Compound	Space group	Functional	Result
TcRb2I4Cl2	#12	r2SCAN+rVV10	Rb 4p PDOS per atom integrated over occupied states 6.0; centroid of the occupied Rb 4p PDOS (E_VBM = 0) -10.08 eV; Tc 4d PDOS per atom integrated over occupied states 5.4; centroid of the occupied Tc 4d PDOS (E_VBM = 0) -3.03 eV; I 5p PDOS per atom integrated over occupied states 5.4; centroid of the occupied I 5p PDOS (E_VBM = 0) -1.63 eV
Ga2PoSe4	I4/m	r2SCAN+rVV10	VB1–VB2 splitting 1.00 eV
RhPd3Te6	#146	r²SCAN	elastic stiffness C15 0.7 GPa
Yb7Co4InGe12	P4/m	r²SCAN	Ge 4p projected DOS at the Fermi level (states/eV per Ge atom) 0.30
C16H26Co2O4P2	P-1	r2SCAN+rVV10	average partial charge on cobalt by Bader partitioning 0.56 e; average partial charge on hydrogen by Bader partitioning 0.05 e; average partial charge on carbon by Bader partitioning -0.08 e; average partial charge on phosphorus by Bader partitioning 1.92 e; average partial charge on oxygen by Bader partitioning -1.24 e
TiUI6	#12	r2SCAN+U+rVV10	mh* at 4° from [101] 4.2 m_e; b-axis hole mass mh,b 5.2 m_e; mh* at 2° from [10−1] 7.0 m_e
AlCuTeS	#9	r²SCAN	hole effective mass mh* at 14° from the (100) normal 0.28 m_e; b-axis hole mass mh,b 0.99 m_e; hole effective mass at 14° from the c axis 2.2 m_e
Na3ThTi2Te6	C2/m	r2SCAN+rVV10	magnetic moment on the thorium atom 0.09 μ_B; magnetic moment on the titanium atom 1.24 μ_B
In4Sb3P	Pmm2	r2SCAN+rVV10	formation energy from the elements -0.2 eV/atom
Os2CeSi2	#139	r²SCAN	interband part of Im ε(ω) at a photon energy of 0.5 eV 44; interband part of Im ε(ω) at a photon energy of 0.75 eV 33; interband part of Im ε(ω) at a photon energy of 1 eV 43; interband part of Im ε(ω) at a photon energy of 1.25 eV 28; interband part of Im ε(ω) at a photon energy of 1.5 eV 19; interband part of Im ε(ω) at a photon energy of 2 eV 15
Na2SnB2O6	#148	r²SCAN	minimum B–O interatomic distance 1.38 Å; minimum Sn–O interatomic distance 2.06 Å; minimum Na–O interatomic distance 2.30 Å
Hg2TlCs3Br8	#164	r2SCAN+rVV10 shifted to the HSE06 gap	n(0) 1.93; electronic part of the relative permittivity (εel) 3.73; refractive index at a wavelength of 589 nm 2.06; double refraction at long wavelengths 0.114; 589 nm birefringence 0.117; direct absorption edge (α = 1 μm⁻¹) 3.05 eV